Compound & Space group & System & Functional & Remark & Result \\
\hline
ZnInGaO4 & R3m, no. 160 & Sb(In), ordered model, charge +2, no free-carrier scattering, 1e20 defects/cm³ & PBEsol (partly with r2SCAN force constants) + T-matrix and Boltzmann transport & the same calculation in r2SCAN missed its lab check on dopants that give free carriers; the defect's scattering is probably a little low; the real, disordered material conducts heat much less well & phonon thermal conductivity normal to the c-axis at 300 K 23.1 W/(m K); lattice contribution to the thermal conductivity in the c direction at 300 K 17.4 W/(m K) \\
zinc-blende GaAs & F-43m & Bi on Ga's site, neutral, 1e20 defects/cm³ & PBEsol (partly with r2SCAN force constants) + T-matrix and Boltzmann transport & the same calculation in r2SCAN missed its lab check; from a small supercell, whose images affect the defect strongly & phonon thermal conductivity at 300 K with the defect's mass mismatch but unchanged force constants 21.4 W/(m K); LTC at 300 K with the defect modelled solely by changes in interatomic force constants 18.9 W/(m K) \\
4H-SiC & - & Mo(C), 4H polytype, hexagonal (h) C site, neutral, Mo relaxed off the site, like an interstitial beside a vacancy, 1e20 defects/cm³ & PBEsol (partly with r2SCAN force constants) + T-matrix and Boltzmann transport & the same calculation in r2SCAN missed its lab check; from a small supercell, whose images affect the defect strongly & phonon thermal conductivity normal to the c-axis at 300 K 132 W/(m K); lattice contribution to the thermal conductivity in the c direction at 300 K 122 W/(m K) \\
wurtzite AlN & - & P(Al), neutral, 1e20 defects/cm³ & r2SCAN + T-matrix and Boltzmann transport & this method missed its lab check & phonon thermal conductivity normal to the c-axis at 300 K 146 W/(m K); lattice contribution to the thermal conductivity in the c direction at 300 K 128 W/(m K) \\
wurtzite GaN & - & Si(N), charge -1, no free-carrier scattering, 1e20 defects/cm³, averaged over directions & PBEsol (partly with r2SCAN force constants) + T-matrix and Boltzmann transport & the same calculation in r2SCAN missed its lab check on dopants that give free carriers; the defect's scattering is probably a little low; the change in the bonds probably reaches beyond the atoms calculated & lattice thermal conductivity at 300 K with a boundary scattering length of 20 nm 15.3 W/(m K); lattice thermal conductivity at 300 K with a boundary scattering length of 100 nm 33.2 W/(m K); lattice thermal conductivity at 300 K with a boundary scattering length of 1000 nm 64.9 W/(m K) \\
diamond-cubic Ge & Fd-3m, no. 227 & Bi(Ge), charge +1, no free-carrier scattering & HSE06 (partly with r2SCAN force constants) + T-matrix and Boltzmann transport & the same calculation in r2SCAN missed its lab check on dopants that give free carriers & kL (300 K, defect conc. 1e17 cm⁻³) 66.4 W/(m K); lattice component of the thermal conductivity at 300 K with 1 × 10¹⁸ defects per cm³ 65.2 W/(m K); phonon thermal conductivity at 300 K and a defect density of 1 × 10¹⁹ cm⁻³ 58.6 W/(m K); lattice contribution to the thermal conductivity at 300 K with 1 × 10²⁰ defects per cm³ 39.5 W/(m K); phonon thermal conductivity at 300 K and a defect density of 1 × 10²¹ cm⁻³ 16.3 W/(m K) \\
c-BN & - & Cu(i), charge -1, no free-carrier scattering, 1e20 defects/cm³ & r2SCAN + T-matrix and Boltzmann transport & this method missed its lab check on dopants that give free carriers; the defect's scattering is probably a little low & lattice thermal conductivity at 300 K with a boundary scattering length of 20 nm 49.0 W/(m K); lattice thermal conductivity at 300 K with a boundary scattering length of 100 nm 101 W/(m K); lattice thermal conductivity at 300 K with a boundary scattering length of 1000 nm 153 W/(m K) \\
wurtzite ZnO & P6_3mc, no. 186 & Mg(Zn), neutral, 1e20 defects/cm³ & r2SCAN + T-matrix and Boltzmann transport & this method missed its lab check & phonon thermal conductivity normal to the c-axis at 300 K 41.8 W/(m K); lattice contribution to the thermal conductivity in the c direction at 300 K 46.1 W/(m K) \\
α-Al2O3 & R-3c, no. 167 & Pd(Al), charge +1, no free-carrier scattering, 1e20 defects/cm³ & HSE06 (partly with r2SCAN force constants) + T-matrix and Boltzmann transport & the same calculation in r2SCAN missed its lab check on dopants that give free carriers; the defect's scattering is probably a little low & phonon thermal conductivity normal to the c-axis at 300 K 29.5 W/(m K); lattice contribution to the thermal conductivity in the c direction at 300 K 30.6 W/(m K) \\
beta-Si3N4 & P6_3/m, no. 176 & As(N), 6h N site, neutral, As relaxed off the site, 1e20 defects/cm³, averaged over directions & HSE06 (partly with r2SCAN force constants) + T-matrix and Boltzmann transport & the same calculation in r2SCAN missed its lab check; may not be converged in the phonon mesh; this method makes the pure crystal's conductivity far too high & phonon thermal conductivity at 300 K with the defect's mass mismatch but unchanged force constants 99.7 W/(m K); LTC at 300 K with the defect modelled solely by changes in interatomic force constants 110 W/(m K) \\
wurtzite BeO & P6_3mc, no. 186 & In(Be), charge +1, no free-carrier scattering, 1e20 defects/cm³, averaged over directions & r2SCAN + T-matrix and Boltzmann transport & this method missed its lab check on dopants that give free carriers; the defect's scattering is probably a little low & lattice thermal conductivity at 300 K with a boundary scattering length of 20 nm 43.1 W/(m K); lattice thermal conductivity at 300 K with a boundary scattering length of 100 nm 88.8 W/(m K); lattice thermal conductivity at 300 K with a boundary scattering length of 1000 nm 126 W/(m K) \\
zinc-blende GeSi & F-43m, no. 216 & Re(Si), ordered model, charge -1, no free-carrier scattering, 1e20 defects/cm³ & r2SCAN + T-matrix and Boltzmann transport & this method missed its lab check on dopants that give free carriers; the real, disordered material conducts heat much less well & phonon thermal conductivity at 300 K with the defect's mass mismatch but unchanged force constants 42.4 W/(m K); LTC at 300 K with the defect modelled solely by changes in interatomic force constants 85.4 W/(m K) \\